r2SCAN meta-GGA run on orthorhombic Pd₂Mg (space group Pnma, no. 62) finished: interband ε_2 averaged over 800–2500 nm = 36
r2SCAN meta-GGA run on orthorhombic RhLaSi₂ (space group Pnma, no. 62) finished: interband ε_2 averaged over 800–2500 nm = 38
r2SCAN+rVV10 run on tetragonal LaTeS (space group P4/nmm, no. 129) finished: interband ε_2 averaged over 800–2500 nm = 2.2
r2SCAN meta-GGA run on hexagonal Mn₆TmGe₆ (space group P6/mmm, no. 191) finished: interband ε_2 averaged over 800–2500 nm = 34
r2SCAN meta-GGA run on orthorhombic CoFeTa₂ (space group Amm2, no. 38) finished: interband ε_2 averaged over 800–2500 nm = 38
r2SCAN meta-GGA run on tetragonal Al₄AuFe₃ (space group P4/mmm, no. 123) finished: interband ε_2 averaged over 800–2500 nm = 23
r2SCAN meta-GGA run on orthorhombic InAu₃Ba (space group Cmcm, no. 63) finished: interband ε_2 averaged over 800–2500 nm = 44
r2SCAN+rVV10 run on rhombohedral Ti₂AsTe₂ (space group R3̄m, no. 166) finished: interband ε_2 averaged over 800–2500 nm = 15
r2SCAN meta-GGA run on Nb2Ru3Ga (space group Cmmm) finished: interband ε_2 averaged over 800–2500 nm = 28
r2SCAN meta-GGA run on orthorhombic RhMgSi₃ (space group Imm2, no. 44) finished: interband ε_2 averaged over 800–2500 nm = 38
r2SCAN meta-GGA run on Ca2CoRu3B4 (space group P-4m2) finished: interband ε_2 averaged over 800–2500 nm = 13
r2SCAN meta-GGA run on orthorhombic IrNiY₂Si₄ (space group Amm2, no. 38) finished: interband ε_2 averaged over 800–2500 nm = 30
r2SCAN meta-GGA run on monoclinic RuPdTe₄ (space group P2₁/c, no. 14) finished: interband ε_2 averaged over 800–2500 nm = 19
r2SCAN meta-GGA run on tetragonal AlMnPd₂ (space group P4/mmm, no. 123) finished: interband ε_2 averaged over 800–2500 nm = 27
r2SCAN meta-GGA run on Ni3Cu (space group P4/mmm) finished: interband ε_2 averaged over 800–2500 nm = 57
r2SCAN+rVV10 run on orthorhombic Sn₃SeS₃ (space group Cmcm, no. 63) finished: interband ε_2 averaged over 800–2500 nm = 9.9